| formula | space group | method | computed HISS band gap [eV] | computed Eg^dir − Eg (HISS) [eV] |
|---|---|---|---|---|
| strontium calcium oxide (SrCa3O4) | Pm-3m | HISS | 5.88 | 0.00 |